{"formula": "tetragonal CrMnAs", "sg": "P4/nmm, no. 129", "case": "Fe_Mn center, 1 out of 8", "xc": "PBEsol", "substitutional energy [eV]": 0.27}
{"formula": "orthorhombic KCuS(001) surface", "sg": "Pnma, no. 62", "case": "9.3 Å thick layer", "xc": "HISS", "remark": "doubtful: it includes the strain energy of another functional's geometry", "surface energy γ [J/m2]": 0.39}
{"formula": "La2CoMnO6", "sg": "R-3", "case": "(11-20) surface, 8.2 Å film", "xc": "r2SCAN", "IP [eV]": 4.91}
{"formula": "rock-salt zirconium nitride", "sg": "Fm-3m, no. 225", "case": "Fe_Zr center, 1 out of 16", "xc": "r2SCAN", "a [Å]": 4.572, "average nearest-neighbor distance at the 6-coordinate dopant site [Å]": 2.295, "relative change in volume per atom [%]": -0.915}
{"formula": "orthorhombic CdZn4S3Te2(100) surface", "sg": "Imm2, no. 44", "case": "8.1 Å thick layer", "xc": "optPBE-vdW", "remark": "doubtful: it includes the strain energy of another functional's geometry", "surface energy γ [J/m2]": 0.37}
{"formula": "cubic NpAl3", "sg": "Pm-3m, no. 221", "case": "neutral B_i center, periodic cell with 32 atoms", "xc": "r2SCAN", "remark": "not the ground state", "density of states within about 0.4 eV of the Fermi energy [states/eV per atom]": 0.611, "spin polarisation near the Fermi level [%]": 31.31, "total spin moment per cell [Bohr magnetons]": 30.52, "highest spin moment of any atom [Bohr magnetons]": 3.619}
{"formula": "Al2SbBi", "sg": "I-42d", "xc": "HSE06", "computed band gap [eV]": 1.22}
{"formula": "PdCuZn2", "sg": "P4/mmm", "xc": "LDA", "density of states within about 0.4 eV of the Fermi energy [states/eV per atom]": 0.327}
{"formula": "galena (lead(II) sulfide)", "case": "Sn_Pb center, 12.5% Sn doping", "xc": "LC-ωPBE", "remark": "doubtful: the cell, or its vacuum, may be too small for this result", "computed largest E_g near the Fermi energy [eV]": 4.177, "computed energy gap between occupied and unoccupied states [eV]": 4.177, "measured": "undoped PbS (Fm-3m): band gap = 0.41 eV (direct)"}
{"formula": "cubic AuSb", "sg": "Fm-3m, no. 225", "case": "neutral Ar_i center, periodic cell with 32 atoms", "xc": "r2SCAN", "remark": "doubtful", "density of states within about 0.4 eV of the Fermi energy [states/eV per atom]": 0.406}
{"formula": "tetragonal VRh4Pt4", "sg": "I4/mmm, no. 139", "xc": "HSE06", "density of states within about 0.2 eV of the Fermi energy [states/eV per atom]": 0.559}
{"formula": "orthorhombic Ba3Al2Sn2", "sg": "Immm, no. 71", "xc": "HSE06", "computed band gap [eV]": 0.00}
{"formula": "hexagonal Ti4C2GeSn(11-20) surface", "sg": "P-6m2, no. 187", "case": "7.8 Å thick layer", "xc": "PBEsol", "E_vac − E_F [eV]": 3.66}
{"formula": "triclinic LiMnPO5", "sg": "P-1, no. 2", "case": "N_P center, 1 out of 4", "xc": "PBEsol", "total spin moment per cell [Bohr magnetons]": 0.000, "highest spin moment of any atom [Bohr magnetons]": 2.204}
{"formula": "tetragonal ordered In0.6Ga0.4Te(110) surface", "sg": "I4/mmm, no. 139", "case": "9.1 Å thick layer", "xc": "PBEsol", "E_vac − E_F [eV]": 4.61}
{"formula": "tetragonal MgRh4Ge6(001) surface", "sg": "I-42m, no. 121", "case": "9.0 Å thick layer", "xc": "HSE06", "computed band gap [eV]": 0.00}